4H-SiC, F$_{i}$ defect, 4H polytype, charge +1, no free-carrier scattering, 1e20 defects/cm³, averaged over directions by r2SCAN + T-matrix and Boltzmann transport (remark: this method missed its lab check on dopants that give free carriers; the defect's scattering is probably a little low; rough, as an atom is too loosely held to be harmonic) → phononic thermal conductivity k$_{ph}$ at 200 K 429 W/m-K, phononic thermal conductivity k$_{ph}$ at 400 K 176 W/m-K, phononic thermal conductivity k$_{ph}$ at 600 K 115 W/m-K
indium nitride (InN), Fe$_{i}$ defect, charge +2, 4 unpaired electrons, no free-carrier scattering, 1e20 defects/cm³, averaged over directions by HSE06 (partly with r2SCAN force constants) + T-matrix and Boltzmann transport (remark: the same calculation in r2SCAN missed its lab check on dopants that give free carriers; the defect's scattering is probably a little low; leaves out scattering by the defect's spin or reorientation) → phononic thermal conductivity k$_{ph}$ at 200 K 80.8 W/m-K, phononic thermal conductivity k$_{ph}$ at 400 K 43.5 W/m-K, phononic thermal conductivity k$_{ph}$ at 600 K 30.9 W/m-K
β-Ga$_{2}$O$_{3}$ (C2/m), Bi$_{Ga}$ defect, octahedral Ga site, neutral, 1e20 defects/cm³, averaged over directions by PBEsol (partly with r2SCAN force constants) + T-matrix and Boltzmann transport (remark: the same calculation in r2SCAN missed its lab check) → phononic thermal conductivity k$_{ph}$ at 200 K 15.4 W/m-K, phononic thermal conductivity k$_{ph}$ at 400 K 8.68 W/m-K, phononic thermal conductivity k$_{ph}$ at 600 K 6.19 W/m-K
zinc-blende GaSb (F-43m), interstitial Mg, charge +2, no free-carrier scattering, 1e20 defects/cm³ by PBEsol (partly with r2SCAN force constants) + T-matrix and Boltzmann transport (remark: the same calculation in r2SCAN missed its lab check on dopants that give free carriers; the defect's scattering is probably a little low; the host's gap nearly or wholly closes in this functional) → phononic thermal conductivity k$_{ph}$ at 200 K 35.2 W/m-K, phononic thermal conductivity k$_{ph}$ at 400 K 17.1 W/m-K, phononic thermal conductivity k$_{ph}$ at 600 K 10.6 W/m-K
gallium nitride (GaN), Cr$_{Ga}$ defect, neutral, 3 unpaired electrons, 1e20 defects/cm³, averaged over directions by r2SCAN + T-matrix and Boltzmann transport (remark: this method missed its lab check; leaves out scattering by the defect's spin or reorientation) → phononic thermal conductivity k$_{ph}$ at 200 K 172 W/m-K, phononic thermal conductivity k$_{ph}$ at 400 K 103 W/m-K, phononic thermal conductivity k$_{ph}$ at 600 K 73.9 W/m-K
zinc indium gallium oxide (ZnInGaO$_{4}$) (R3m), Si$_{O}$ defect, ordered model, (1 Zn + 3 In)-coordinated O site, charge +4, Si relaxed off the site, like an interstitial beside a vacancy, no free-carrier scattering, 1e20 defects/cm³, averaged over directions by r2SCAN + T-matrix and Boltzmann transport (remark: this method missed its lab check on dopants that give free carriers; the defect's scattering is probably a little low; the real, disordered material conducts heat much less well; rough, as an atom is too loosely held to be harmonic) → phononic thermal conductivity k$_{ph}$ at 200 K 15.8 W/m-K, phononic thermal conductivity k$_{ph}$ at 400 K 9.10 W/m-K, phononic thermal conductivity k$_{ph}$ at 600 K 6.59 W/m-K
β-Si3N4 (P63/m), Ga on Si's site, neutral, 1 unpaired electron, 1e20 defects/cm³, averaged over directions by r2SCAN + T-matrix and Boltzmann transport (remark: this method missed its lab check; leaves out scattering by the defect's spin or reorientation; may not be converged in the phonon mesh; this method makes the pure crystal's conductivity far too high; sensitive to a small gap between the defect's levels) → phononic thermal conductivity k$_{ph}$ at 200 K 116 W/m-K, phononic thermal conductivity k$_{ph}$ at 400 K 64.0 W/m-K, phononic thermal conductivity k$_{ph}$ at 600 K 46.4 W/m-K
alpha-Al2O3 (R-3c), Fe on Al's site, charge +1, 2 unpaired electrons, no free-carrier scattering, 1e20 defects/cm³, averaged over directions by r2SCAN + T-matrix and Boltzmann transport (remark: this method missed its lab check on dopants that give free carriers; the defect's scattering is probably a little low; leaves out scattering by the defect's spin or reorientation; the change in the bonds probably reaches beyond the atoms calculated) → phononic thermal conductivity k$_{ph}$ at 200 K 64.3 W/m-K, phononic thermal conductivity k$_{ph}$ at 400 K 25.1 W/m-K, phononic thermal conductivity k$_{ph}$ at 600 K 16.3 W/m-K
zinc-blende BP (F-43m), Cu on B's site, charge -2, no free-carrier scattering, 1e20 defects/cm³ by r2SCAN + T-matrix and Boltzmann transport (remark: this method missed its lab check on dopants that give free carriers) → phononic thermal conductivity k$_{ph}$ at 200 K 252 W/m-K, phononic thermal conductivity k$_{ph}$ at 400 K 121 W/m-K, phononic thermal conductivity k$_{ph}$ at 600 K 86.6 W/m-K
aluminum antimonide (AlSb), Fe$_{i}$ defect, neutral, 2 unpaired electrons, 1e20 defects/cm³ by PBEsol (partly with r2SCAN force constants) + T-matrix and Boltzmann transport (remark: the same calculation in r2SCAN missed its lab check; leaves out scattering by the defect's spin or reorientation) → phononic thermal conductivity k$_{ph}$ at 200 K 35.0 W/m-K, phononic thermal conductivity k$_{ph}$ at 400 K 19.0 W/m-K, phononic thermal conductivity k$_{ph}$ at 600 K 12.8 W/m-K
BN (F-43m), Cl$_{i}$ defect, charge +1, no free-carrier scattering, 1e20 defects/cm³ by r2SCAN + T-matrix and Boltzmann transport (remark: this method missed its lab check on dopants that give free carriers; the defect's scattering is probably a little low; may not be converged in the phonon mesh; rough, as a distortion around the defect is nearly unstable) → phononic thermal conductivity k$_{ph}$ at 200 K 207 W/m-K, phononic thermal conductivity k$_{ph}$ at 400 K 212 W/m-K, phononic thermal conductivity k$_{ph}$ at 600 K 195 W/m-K
cubic In$_{2}$O$_{3}$, Mn$_{In}$ defect, C2-symmetric In site, charge +1, 3 unpaired electrons, no free-carrier scattering, 1e20 defects/cm³ by HSE06 (partly with r2SCAN force constants) + T-matrix and Boltzmann transport (remark: the same calculation in r2SCAN missed its lab check on dopants that give free carriers; the defect's scattering is probably a little low; leaves out scattering by the defect's spin or reorientation) → phononic thermal conductivity k$_{ph}$ at 200 K 19.4 W/m-K, phononic thermal conductivity k$_{ph}$ at 400 K 8.76 W/m-K, phononic thermal conductivity k$_{ph}$ at 600 K 5.97 W/m-K
zinc telluride (ZnTe), In$_{Zn}$ defect, charge +1, no free-carrier scattering, 1e20 defects/cm³ by HSE06 (partly with r2SCAN force constants) + T-matrix and Boltzmann transport (remark: the same calculation in r2SCAN missed its lab check on dopants that give free carriers; the defect's scattering is probably a little low; the change in the bonds probably reaches beyond the atoms calculated) → phononic thermal conductivity k$_{ph}$ at 200 K 24.2 W/m-K, phononic thermal conductivity k$_{ph}$ at 400 K 11.5 W/m-K, phononic thermal conductivity k$_{ph}$ at 600 K 7.05 W/m-K
indium phosphide (InP), As$_{i}$ defect, neutral, 1 unpaired electron, 1e20 defects/cm³ by r2SCAN + T-matrix and Boltzmann transport (remark: this method missed its lab check; leaves out scattering by the defect's spin or reorientation; its structure depends on the supercell's size) → phononic thermal conductivity k$_{ph}$ at 200 K 21.5 W/m-K, phononic thermal conductivity k$_{ph}$ at 400 K 13.2 W/m-K, phononic thermal conductivity k$_{ph}$ at 600 K 9.65 W/m-K
baddeleyite-type HfO$_{2}$, P$_{O}$ defect, threefold O site, charge +1, P relaxed off the site, like an interstitial beside a vacancy, no free-carrier scattering, 1e20 defects/cm³, averaged over directions by r2SCAN + T-matrix and Boltzmann transport (remark: this method missed its lab check on dopants that give free carriers; the defect's scattering is probably a little low; the host's anharmonic force constants fit less well than usual) → phononic thermal conductivity k$_{ph}$ at 200 K 14.4 W/m-K, phononic thermal conductivity k$_{ph}$ at 400 K 7.88 W/m-K, phononic thermal conductivity k$_{ph}$ at 600 K 5.61 W/m-K
Ge, Ir$_{Ge}$ defect, charge -1, no free-carrier scattering, 1e20 defects/cm³ by HSE06 (partly with r2SCAN force constants) + T-matrix and Boltzmann transport (remark: the same calculation in r2SCAN missed its lab check on dopants that give free carriers; rough, as its electronic state depends on the k-points; rough, as an atom is too loosely held to be harmonic; the force constants are rough) → phononic thermal conductivity k$_{ph}$ at 200 K 21.0 W/m-K, phononic thermal conductivity k$_{ph}$ at 400 K 15.5 W/m-K, phononic thermal conductivity k$_{ph}$ at 600 K 12.3 W/m-K